Simulation summary

InAl2NP2 [P3m1] by PBEsol => calculated bandgap 0.0 eV
Ag2CdSiSe4 [I-42m], +1% uniaxial strain along [001] by r2SCAN => strain energy 0.246 meV atom⁻¹, axial stress under uniaxial loading (tensile positive) 0.310 GPa